Within r²SCAN, a Pt dopant on an Au site in Heusler ZrAu2In (Fm-3m) (1 of 16 replaced) (remark: doubtful) is found to have a substitution energy of -1.0 eV.
A nanosheet of AuPS2 (Pm) (3L) was studied in PET-OMat-S+D3(BJ) (machine-learned potential), where its cleavage energy equals 0.4 J/m2.
Within r²SCAN+D4, a Hg dopant on a Ga site (site 2 of 2) in In3Ga2As4Sb (R3m) (1 of 8 replaced) (remark: doubtful) is found to have a substitution energy of 1.1 eV.
Cu substituting for B in zinc-blende BP (F-43m) (1 in 27) was studied in MS2 (remark: doubtful), where its net spin moment of the cell equals 0.298 μB and its largest spin moment on one atom equals 0.056 μB.